PET-OMat-S (machine-learned potential) predicts that Na2AgTlBr5Cl [P1] has a bulk modulus of 19 GPa. PET-OMAD-S (machine-learned potential) gives GeSi [No. 156] (at a pressure of 3 GPa) a lowest optical phonon at the zone centre (negative if imaginary) of 52.06 cm⁻¹. HSE06 predicts that the yttrium scandium aluminum nitride Y$_{4}$ScAlN$_{6}$ [No. 12] has a mean distance from Sc to its 6 nearest neighbours of 2.306 Å and a mean distance from Al to its 6 nearest neighbours of 2.284 Å. SevenNet-0 (machine-learned potential) gives the barium rhodium germanide BaRh$_{3}$Ge$_{2}$ [No. 191] a lowest optical phonon at the zone centre (negative if imaginary) of 45.50 cm⁻¹. GW (G0W0@r2SCAN) gives AlGaSSe [No. 156] (under biaxial strain of -3% in the (0001) plane, other dimensions fixed) a calculated smallest direct gap of 3.572 eV. r2SCAN gives the lanthanum zinc silicide LaZnSi [No. 109] a lowest optical phonon at the zone centre (negative if imaginary) of 95.61 cm⁻¹. PET-OMAD-S (machine-learned potential) predicts that AlAsBiGa [No. 26] has a volume of 27.0 Å³/atom. HSE06 predicts that TiMn2S6 [P-3m1] has a calculated band gap of 0.44 eV.